Calculated properties

compound & space group & method & result \\
\hline
LiAsI$_4$ & C2/m, #12 & PET-OMAD-S+D3(BJ) (machine-learned potential) & Voigt–Reuss–Hill shear modulus 14.28 GPa; Young's modulus (Voigt–Reuss–Hill average) 35.57 GPa; Poisson's ratio (Voigt–Reuss–Hill average) 0.246 \\
Pb2HfSnO6 & P4/mmm & DFT-PBEsol & Voigt–Reuss–Hill shear modulus 89.03 GPa; Young's modulus (Voigt–Reuss–Hill average) 227.9 GPa; C11 320.9 GPa; C12 94.09 GPa; C13 98.60 GPa \\
TaZr$_3$Si$_3$Ge & Pm, #6 & PET-MAD-S 1.6 (machine-learned potential) & Voigt–Reuss–Hill shear modulus 87.59 GPa; Young's modulus (Voigt–Reuss–Hill average) 218.3 GPa; Poisson's ratio (Voigt–Reuss–Hill average) 0.246; isotropic aggregate V$_P$ 5.937 km/s; polycrystalline transverse sound velocity 3.444 km/s; Debye temperature from elastic wave velocities 440.9 K \\
Cr$_6$RuIrN$_2$ & P4/mmm, #123 & MACE-MPA-0 (machine-learned potential) & Voigt–Reuss–Hill shear modulus 109.2 GPa; Young's modulus (Voigt–Reuss–Hill average) 285.0 GPa; C11 432.0 GPa; C12 150.4 GPa; C13 149.0 GPa; C33 431.9 GPa \\